* calcium scandium phosphide CaScP [#129]: DFT-LDA electronic DOS in a window of about ±0.2 eV centered on the Fermi energy 1.090 states/eV per atom
* scandium gallium aluminum nitride ScGa$_{2}$AlN$_{4}$ [#10], in the unit cell of ScIn$_{2}$AlN$_{4}$: r2SCAN meta-GGA nearest-neighbor distance averaged over all atoms 2.146 angstrom, ⟨d⟩ from the Ga site to its 6 NNs 2.245 angstrom